formula; case; functional; result
TS3, F⁻ cleavage of the Si-N bond of SiF₃-N(SiH₃)₂ (SiN_x cluster), aqueous; "6 further explicit waters, etchant at 1 mol/L, associative path; at this point: 2 H transfers"; ωB97M-V/SMD//B3LYP-D4; "Si(central)–N(leaving) Wiberg index 0.48; central Si atomic charge (IAO) 1.94 e; IAO charge q(N) of the leaving atom -1.20 e"
transition state of the first step of aqueous silicon–nitrogen bond cleavage by H₃PO₄ in the silicon nitride model compound Si(OH)₃–NHSi(NH₂)₃; "3 further explicit waters, etchant at 1 mol/L, associative path; at this point: Si-O forms"; ωB97M-V/SMD//B3LYP-D4; "Si(central)–N(leaving) Wiberg index 0.54; central Si atomic charge (IAO) 1.88 e; IAO charge q(N) of the leaving atom -0.96 e; Wiberg index for the partially formed Si-O bond 0.25"
TS2, H₃O⁺-mediated aqueous hydrolysis of Si-N in the cluster Si(NH₂)₂(OH)-NHSiH₃ (silicon nitride model); "1 further explicit water, etchant at 1 mol/L, associative path; at this point: 2 H transfers"; ωB97M-V/SMD//B3LYP-D4; "Si(central)–N(leaving) Wiberg index 0.80; central Si atomic charge (IAO) 1.79 e; IAO charge q(N) of the leaving atom -1.18 e"
fourth transition state in the aqueous cleavage of the Si-N bond of Si(OSiH3)(NH2)2-NHSiH3 (a cluster model of silicon oxynitride) by water (helped by NH3); "3 further explicit waters, etchant at 1 mol/L, associative path; at this point: H transfer"; ωB97M-V/SMD//B3LYP-D4; "Si(central)–N(leaving) Wiberg index 0.51; central Si atomic charge (IAO) 1.77 e; IAO charge q(N) of the leaving atom -1.03 e"
second saddle point for aqueous scission of the Si-N bond in Si(OH)₃-NHSi(OH)₃ by HF in the presence of H₃PO₄ (silicon nitride cluster model); "3 further explicit waters, etchant at 1 mol/L, its parts already together, associative path; at this point: Si-N breaks"; ωB97M-V/SMD//B3LYP-D4; "Si(central)–N(leaving) Wiberg index 0.22; central Si atomic charge (IAO) 1.95 e; IAO charge q(N) of the leaving atom -1.01 e"
first intermediate of water attack on the Si-N bond of SiF₃-N(SiH₃)₂, a silicon nitride cluster model, in aqueous solution; "4 further explicit waters, in pure water, associative path; at this point: adduct"; ωB97M-V/SMD//B3LYP-D4; "Si(central)–N(leaving) Wiberg index 0.74; central Si atomic charge (IAO) 1.97 e; IAO charge q(N) of the leaving atom -1.33 e; new-bond Si–O Wiberg index 0.56"